Simulation summary

CoRhCl6 in R-3, under 3 GPa by PBEsol (remark: doubtful) => V/N 17.3 Å³/atom
CuGe4Se3Te2 in I4mm, under 1 GPa by PET-OMat-S (machine-learned potential) => V/N 23.3 Å³/atom
MgZr4N5 in I4/m by PBEsol => V/N 11.5 Å³/atom
KNa2YCl6 in R3 by MACE-MPA-0 (machine-learned potential) => V/N 29.7 Å³/atom
FeCoMn in Pnma, uniaxially strained by +1% along [010] by MACE-MPA-0 (machine-learned potential) => V/N 10.8 Å³/atom
Na2OsCl6 in R-3 by r2SCAN+rVV10 (remark: doubtful) => V/N 23.4 Å³/atom
YLuSi2 in Amm2 by HSE06 => V/N 20.8 Å³/atom
BaNb6O16 in Amm2 by r2SCAN+rVV10 => V/N 13.1 Å³/atom